Relaxed structures from a DFT study of AlCl3 adsorbed on bare Al(111)

They can include metastable forms and reference structures, such as a clean host or a free molecule. Learned potentials proposed many of the starting structures, and made any amorphous part.

A slab (Al65Cl3), relaxed in r2SCAN+rVV10 with the first 32 atoms held:
68
Lattice="11.281 0 0 -5.6405 9.7697 0 0 0 28" pbc="T T F"
Al 0 1.628 5
Al 2.82 1.628 5
Al 5.641 1.628 5
Al 8.461 1.628 5
Al -1.41 4.071 5
Al 1.41 4.071 5
Al 4.23 4.071 5
Al 7.051 4.071 5
Al -2.82 6.513 5
Al 0 6.513 5
Al 2.82 6.513 5
Al 5.641 6.513 5
Al -4.23 8.956 5
Al -1.41 8.956 5
Al 1.41 8.956 5
Al 4.23 8.956 5
Al 1.41 0.814 7.303
Al 4.23 0.814 7.303
Al 7.051 0.814 7.303
Al 9.871 0.814 7.303
Al 0 3.257 7.303
Al 2.82 3.257 7.303
Al 5.641 3.257 7.303
Al 8.461 3.257 7.303
Al -1.41 5.699 7.303
Al 1.41 5.699 7.303
Al 4.23 5.699 7.303
Al 7.051 5.699 7.303
Al -2.82 8.141 7.303
Al 0 8.141 7.303
Al 2.82 8.141 7.303
Al 5.641 8.141 7.303
Al 2.804 0.006 9.61
Al 5.618 0.015 9.587
Al 8.462 0 9.596
Al -1.408 2.474 9.608
Al 1.405 2.463 9.63
Al 4.204 2.459 9.619
Al 7.028 2.456 9.587
Al -2.816 4.888 9.613
Al 2.8 4.88 9.63
Al 5.628 4.897 9.61
Al -1.41 7.324 9.613
Al 1.384 7.31 9.608
Al 4.231 7.33 9.619
Al 7.042 7.333 9.608
Al 5.639 9.768 9.619
Al -0.012 4.893 9.698
Al -0.002 1.611 11.905
Al 2.818 1.636 11.947
Al 5.616 1.644 11.914
Al 8.438 1.624 11.868
Al 4.224 4.071 11.947
Al 7.02 4.073 11.904
Al -2.833 6.522 11.918
Al 2.835 6.527 11.906
Al 5.636 6.518 11.94
Al -4.236 8.959 11.94
Al -1.427 8.984 11.902
Al 1.404 8.98 11.867
Al 4.23 8.957 11.944
Al 1.418 4.068 12.032
Al -1.459 4.061 12.106
Al -0.016 6.565 12.103
Al 0.631 4.535 14.463
Cl -1.473 3.788 14.628
Cl 0.206 6.728 14.624
Cl 1.798 3.875 16.085

A slab (Al65Cl3), relaxed in r2SCAN+rVV10 with the first 32 atoms held:
68
Lattice="11.281 0 0 -5.6405 9.7697 0 0 0 28" pbc="T T F"
Al 0 1.628 5
Al 2.82 1.628 5
Al 5.641 1.628 5
Al 8.461 1.628 5
Al -1.41 4.071 5
Al 1.41 4.071 5
Al 4.23 4.071 5
Al 7.051 4.071 5
Al -2.82 6.513 5
Al 0 6.513 5
Al 2.82 6.513 5
Al 5.641 6.513 5
Al -4.23 8.956 5
Al -1.41 8.956 5
Al 1.41 8.956 5
Al 4.23 8.956 5
Al 1.41 0.814 7.303
Al 4.23 0.814 7.303
Al 7.051 0.814 7.303
Al 9.871 0.814 7.303
Al 0 3.257 7.303
Al 2.82 3.257 7.303
Al 5.641 3.257 7.303
Al 8.461 3.257 7.303
Al -1.41 5.699 7.303
Al 1.41 5.699 7.303
Al 4.23 5.699 7.303
Al 7.051 5.699 7.303
Al -2.82 8.141 7.303
Al 0 8.141 7.303
Al 2.82 8.141 7.303
Al 5.641 8.141 7.303
Al 8.461 0.003 9.619
Al 11.272 0.005 9.608
Al 1.393 2.449 9.61
Al 7.052 2.442 9.596
Al 9.868 2.441 9.619
Al 4.207 2.456 9.587
Al -2.818 4.917 9.608
Al -0.006 4.905 9.631
Al 2.793 4.9 9.619
Al 5.617 4.897 9.587
Al -4.227 7.33 9.613
Al 1.389 7.322 9.631
Al 4.216 7.339 9.61
Al -2.821 9.766 9.613
Al -0.026 9.752 9.608
Al -1.423 7.335 9.698
Al -0.007 1.631 11.94
Al 8.459 1.629 11.944
Al 2.803 1.655 11.904
Al 5.633 1.651 11.868
Al -1.415 4.052 11.907
Al 1.406 4.077 11.947
Al 4.204 4.085 11.915
Al 7.026 4.065 11.868
Al 2.812 6.513 11.947
Al 5.607 6.514 11.903
Al -4.244 8.964 11.919
Al 1.424 8.967 11.906
Al 4.224 8.959 11.94
Al 0.005 6.509 12.034
Al -2.873 6.503 12.106
Al -1.426 9.005 12.106
Al -0.792 6.962 14.465
Cl -2.905 6.236 14.625
Cl -1.196 9.158 14.631
Cl 0.359 6.279 16.089

A slab (Al65Cl3), relaxed in r2SCAN+rVV10 with the first 32 atoms held:
68
Lattice="11.281 0 0 -5.6405 9.7697 0 0 0 28" pbc="T T F"
Al 0 1.628 5
Al 2.82 1.628 5
Al 5.641 1.628 5
Al 8.461 1.628 5
Al -1.41 4.071 5
Al 1.41 4.071 5
Al 4.23 4.071 5
Al 7.051 4.071 5
Al -2.82 6.513 5
Al 0 6.513 5
Al 2.82 6.513 5
Al 5.641 6.513 5
Al -4.23 8.956 5
Al -1.41 8.956 5
Al 1.41 8.956 5
Al 4.23 8.956 5
Al 1.41 0.814 7.303
Al 4.23 0.814 7.303
Al 7.051 0.814 7.303
Al 9.871 0.814 7.303
Al 0 3.257 7.303
Al 2.82 3.257 7.303
Al 5.641 3.257 7.303
Al 8.461 3.257 7.303
Al -1.41 5.699 7.303
Al 1.41 5.699 7.303
Al 4.23 5.699 7.303
Al 7.051 5.699 7.303
Al -2.82 8.141 7.303
Al 0 8.141 7.303
Al 2.82 8.141 7.303
Al 5.641 8.141 7.303
Al 2.794 0.015 9.631
Al 5.634 0.005 9.604
Al 8.454 0.021 9.606
Al 4.202 2.428 9.606
Al 9.868 2.444 9.629
Al 7.041 2.453 9.616
Al -0.022 4.881 9.607
Al 2.799 4.895 9.598
Al 5.639 4.886 9.588
Al 8.447 4.888 9.617
Al -1.418 7.33 9.605
Al 1.392 7.338 9.606
Al 4.211 7.341 9.598
Al -4.232 7.359 9.606
Al 0.011 0.02 9.67
Al 1.399 2.423 9.67
Al 5.64 1.635 11.911
Al 8.432 1.642 11.945
Al -1.437 4.089 11.945
Al 1.387 4.105 11.905
Al 4.221 4.098 11.87
Al 7.043 4.075 11.937
Al -2.826 6.51 11.911
Al -0.017 6.526 11.921
Al 2.796 6.527 11.929
Al 5.612 6.508 11.87
Al -1.43 8.967 11.915
Al 1.391 8.964 11.921
Al 4.189 8.958 11.905
Al -0.036 1.649 12.034
Al 2.837 1.658 12.115
Al -4.247 8.926 12.115
Al 0.749 1.195 14.466
Cl 2.853 1.938 14.634
Cl -4.484 8.771 14.634
Cl -0.41 1.862 16.093

A slab (Al65Cl3), relaxed in rev-vdW-DF2 with the first 32 atoms held:
68
Lattice="11.4311 0 0 -5.7155 9.8996 0 0 0 28.3724" pbc="T T F"
Al 0 1.65 5.066
Al 2.857 1.65 5.066
Al 5.716 1.65 5.066
Al 8.573 1.65 5.066
Al -1.429 4.125 5.066
Al 1.429 4.125 5.066
Al 4.286 4.125 5.066
Al 7.145 4.125 5.066
Al -2.857 6.6 5.066
Al 0 6.6 5.066
Al 2.857 6.6 5.066
Al 5.716 6.6 5.066
Al -4.286 9.075 5.066
Al -1.429 9.075 5.066
Al 1.429 9.075 5.066
Al 4.286 9.075 5.066
Al 1.429 0.825 7.4
Al 4.286 0.825 7.4
Al 7.145 0.825 7.4
Al 10.002 0.825 7.4
Al 0 3.3 7.4
Al 2.858 3.3 7.4
Al 5.716 3.3 7.4
Al 8.573 3.3 7.4
Al -1.429 5.775 7.4
Al 1.429 5.775 7.4
Al 4.286 5.775 7.4
Al 7.145 5.775 7.4
Al -2.857 8.249 7.4
Al 0 8.249 7.4
Al 2.858 8.249 7.4
Al 5.716 8.249 7.4
Al 0.007 0.003 9.744
Al -1.413 2.466 9.718
Al 1.43 2.467 9.744
Al 4.283 2.458 9.733
Al 7.138 2.478 9.732
Al 2.866 4.941 9.731
Al 0.012 4.976 9.731
Al 5.712 4.952 9.734
Al 8.568 4.954 9.732
Al -4.274 7.436 9.733
Al 1.417 7.431 9.746
Al 4.298 7.422 9.731
Al 2.841 9.876 9.731
Al -1.395 7.44 9.811
Al -2.842 9.89 9.752
Al 0.003 9.863 9.81
Al 8.59 1.662 12.042
Al -1.431 4.104 12.042
Al 0.02 1.639 12.106
Al 2.863 1.651 12.104
Al 5.723 1.667 12.072
Al 1.448 4.108 12.076
Al 4.296 4.121 12.08
Al 7.146 4.124 12.11
Al -2.869 6.585 12.072
Al 2.858 6.6 12.077
Al 5.723 6.593 12.08
Al -4.285 9.07 12.104
Al 4.31 9.066 12.076
Al -1.444 9.084 12.229
Al 0.015 6.549 12.297
Al 1.48 9.087 12.296
Al -0.676 8.64 14.668
Cl -0.243 6.418 14.811
Cl 1.464 9.377 14.811
Cl -1.797 9.287 16.348

A slab (Al65Cl3), relaxed in vdW-DF2 with the first 32 atoms held:
68
Lattice="11.5698 0 0 -5.7849 10.0198 0 0 0 28.7168" pbc="T T F"
Al 0 1.67 5.128
Al 2.892 1.67 5.128
Al 5.785 1.67 5.128
Al 8.678 1.67 5.128
Al -1.446 4.175 5.128
Al 1.446 4.175 5.128
Al 4.338 4.175 5.128
Al 7.231 4.175 5.128
Al -2.892 6.68 5.128
Al 0 6.68 5.128
Al 2.892 6.68 5.128
Al 5.785 6.68 5.128
Al -4.338 9.185 5.128
Al -1.446 9.185 5.128
Al 1.446 9.185 5.128
Al 4.338 9.185 5.128
Al 1.446 0.835 7.49
Al 4.338 0.835 7.49
Al 7.231 0.835 7.49
Al 10.124 0.835 7.49
Al 0 3.34 7.49
Al 2.892 3.34 7.49
Al 5.785 3.34 7.49
Al 8.678 3.34 7.49
Al -1.446 5.845 7.49
Al 1.446 5.845 7.49
Al 4.338 5.845 7.49
Al 7.231 5.845 7.49
Al -2.892 8.349 7.49
Al 0 8.349 7.49
Al 2.892 8.349 7.49
Al 5.785 8.349 7.49
Al 4.351 2.492 9.846
Al -4.309 7.504 9.829
Al 1.439 7.487 9.835
Al 4.358 7.505 9.838
Al -1.425 2.487 9.854
Al 1.453 2.498 9.859
Al 7.249 2.503 9.873
Al -2.876 4.992 9.875
Al 0.016 5.028 9.854
Al 2.907 4.996 9.854
Al 5.799 5.001 9.86
Al -1.389 7.519 9.927
Al -5.766 10.013 9.854
Al -2.865 9.993 9.873
Al -0.016 9.996 9.896
Al 2.908 10.007 9.851
Al 2.912 1.677 12.232
Al 5.818 1.676 12.247
Al -1.419 4.156 12.244
Al 4.372 4.161 12.235
Al -2.862 6.65 12.212
Al 2.909 6.66 12.223
Al 5.818 6.659 12.233
Al 1.463 9.134 12.19
Al -4.333 9.162 12.216
Al 4.363 9.153 12.245
Al 0.024 1.648 12.258
Al 8.702 1.639 12.275
Al 1.465 4.168 12.25
Al 7.263 4.16 12.316
Al -1.438 9.193 12.438
Al 0.046 6.63 12.725
Al -1.249 8.883 15.036
Cl -0.083 6.844 15.191
Cl 5.81 0.351 15.957
Cl -3.174 8.575 15.976
